{"compound": "alpha-quartz SiO₂", "space_group": "P3₂21, no. 154", "system": "Na interstitial defect (Naᵢ)", "method": "HSE06 hybrid DFT", "remark": "the host may rearrange around Na_i(-1); shallow levels aren't counted", "min. stable charge state [e]": -1}